First-principles data

monoclinic N4 Ti7 Zr1 in Cm, no. 8 (biaxially strained by +2% in the (001) plane) was studied in GFN1-xTB (tight binding) (remark: doubtful: this method may have relaxed the cell to another structure than the given one), where its energy difference ΔE with respect to the unstrained lattice equals 56.57 meV/atom and its mean in-plane normal stress in the tension-positive convention equals -10.19 GPa.
Within PBE+U, NaMnO2 in P-1 (+1% uniaxial strain along [001]) (remark: doubtful: it includes the strain energy of another functional's geometry) is found to have an energy difference ΔE with respect to the unstrained lattice of -0.181 meV/atom.
Within PBEsol, an atomically thin sheet of zirconium(IV) selenide (uniaxially strained in-plane by +6%, normal to a shortest lattice vector) is found to have an energy difference ΔE with respect to the unstrained lattice of 27.46 meV/atom and an in-plane uniaxial stress (+ tensile, − compressive) of 3.516 N/m.
cubic BST 50/50 in Fm-3m, no. 225 (under uniaxial strain of -0.8% in the [001] direction) was studied in PET-OMat-S (machine-learned potential), where its energy difference ΔE with respect to the unstrained lattice equals 0.637 meV/atom and its stress along the uniaxial loading direction (positive for tension) equals -2.017 GPa.
A sheet of HfSnSe4 (+1% biaxial strain in its plane) was studied in PW91, where its energy difference ΔE with respect to the unstrained lattice equals 1.890 meV/atom and its avg. in-plane σ2D (tension > 0) equals 0.715 N/m.
trigonal C1 Hf1 Mo2 N3 Ti1 in P3m1, no. 156 (under uniaxial strain of +2.4% in the [1-100] direction) was studied in PET-OMAD-S (machine-learned potential), where its energy difference ΔE with respect to the unstrained lattice equals 7.038 meV/atom and its stress along the uniaxial loading direction (positive for tension) equals 9.061 GPa.
rhombohedral BNT in R3, no. 146 (under uniaxial strain of -0.8% in the [0001] direction) was studied in PBEsol, where its energy difference ΔE with respect to the unstrained lattice equals 0.385 meV/atom and its stress along the uniaxial loading direction (positive for tension) equals -1.279 GPa.
monoclinic Co3 Fe3 Ni4 Pd2 in Cm, no. 8 (under uniaxial strain of +3.6% in the [100] direction) was studied in SevenNet-l3i5 (machine-learned potential), where its energy difference ΔE with respect to the unstrained lattice equals 8.441 meV/atom and its stress along the uniaxial loading direction (positive for tension) equals 6.235 GPa.
Within PBEsol, Pb2SSe in P4/mmm (+2.4% biaxial strain in the (001) plane, other dimensions held) is found to have an energy difference ΔE with respect to the unstrained lattice of 13.28 meV/atom and a mean in-plane normal stress in the tension-positive convention of 3.181 GPa.
Within PBEsol, rhombohedral Al1 Ga1 O3 in R32, no. 155 (biaxially strained by +1% in the (0001) plane) is found to have an energy difference ΔE with respect to the unstrained lattice of 2.667 meV/atom and a mean in-plane normal stress in the tension-positive convention of 4.954 GPa.
Within PET-OMat-S (machine-learned potential), monoclinic Cd1 Hf1 O7 Si2 in C2, no. 5 (biaxially strained by -1.6% in the (100) plane) is found to have an energy difference ΔE with respect to the unstrained lattice of 4.221 meV/atom and a mean in-plane normal stress in the tension-positive convention of -3.404 GPa.
orthorhombic Al7 Co1 Ti4 in Imm2, no. 44 (biaxially strained by -3% in the (001) plane) was studied in SevenNet-l3i5 (machine-learned potential), where its energy difference ΔE with respect to the unstrained lattice equals 11.91 meV/atom and its mean in-plane normal stress in the tension-positive convention equals -4.517 GPa.
monoclinic Ge1 N2 O1 Si1 in Cm, no. 8 (under uniaxial strain of -1.5% in the [100] direction) was studied in PET-MAD-S 1.6 (machine-learned potential), where its energy difference ΔE with respect to the unstrained lattice equals 1.636 meV/atom and its stress along the uniaxial loading direction (positive for tension) equals -2.674 GPa.
trigonal Ge2 Pb1 Si1 in P3m1, no. 156 (under uniaxial strain of -2.4% in the [1-100] direction) was studied in PBEsol, where its energy difference ΔE with respect to the unstrained lattice equals 4.045 meV/atom and its stress along the uniaxial loading direction (positive for tension) equals -1.918 GPa.
Mg7La in P4/mmm (-2% biaxial strain in the (001) plane) was studied in SevenNet-l3i5 (machine-learned potential), where its energy difference ΔE with respect to the unstrained lattice equals 1.063 meV/atom and its mean in-plane normal stress in the tension-positive convention equals -0.344 GPa.
Within LDA, trigonal Mo1 S6 W2 in P3m1, no. 156 (biaxially strained by +3% in the (0001) plane) is found to have an energy difference ΔE with respect to the unstrained lattice of 27.09 meV/atom and a mean in-plane normal stress in the tension-positive convention of 8.398 GPa.
tetragonal Mo1 O6 W1 in P4mm, no. 99 (biaxially strained by -1.5% in the (001) plane) was studied in PBE, where its energy difference ΔE with respect to the unstrained lattice equals 7.466 meV/atom.
Within r2SCAN+D3(BJ), NaCl-type silver monochloride (biaxially strained by -1% in the (001) plane) is found to have an energy difference ΔE with respect to the unstrained lattice of 1.186 meV/atom and a mean in-plane normal stress in the tension-positive convention of -0.847 GPa.
hexagonal Li1 Mg7 in P-6m2, no. 187 (+1% biaxial (0001) strain at constant perpendicular cell length) was studied in CHGNet 0.3.0 (machine-learned potential), where its energy difference ΔE with respect to the unstrained lattice equals 1.014 meV/atom and its mean in-plane normal stress in the tension-positive convention equals 0.709 GPa.
Within PBEsol, rhombohedral Se1 Sn5 Te4 in R-3m, no. 166 (biaxially strained by +1% in the (0001) plane) is found to have an energy difference ΔE with respect to the unstrained lattice of 1.301 meV/atom and a mean in-plane normal stress in the tension-positive convention of 0.703 GPa.
orthorhombic Al9 Ta2 Ti1 in Fmmm, no. 69 (+1.5% biaxial (001) strain at constant perpendicular cell length) was studied in PET-OMat-S (machine-learned potential), where its energy difference ΔE with respect to the unstrained lattice equals 6.817 meV/atom and its mean in-plane normal stress in the tension-positive convention equals 4.431 GPa.
Within WC, rhombohedral perovskite cesium trichlorogermanate (biaxially strained by +0.75% in the (0001) plane) is found to have an energy difference ΔE with respect to the unstrained lattice of -0.055 meV/atom and a mean in-plane normal stress in the tension-positive convention of 0.189 GPa.
rhombohedral Ag1 Cu1 O6 Ta2 in R32, no. 155 (under uniaxial strain of -0.5% in the [0001] direction) was studied in optB86b-vdW (remark: doubtful: it includes the strain energy of another functional's geometry), where its energy difference ΔE with respect to the unstrained lattice equals 0.166 meV/atom.
orthorhombic Cd1 Mg1 O6 W2 in Pmn2_1, no. 31 (biaxially strained by -1.2% in the (010) plane) was studied in PET-OMAD-S (machine-learned potential), where its energy difference ΔE with respect to the unstrained lattice equals 2.435 meV/atom and its mean in-plane normal stress in the tension-positive convention equals -3.126 GPa.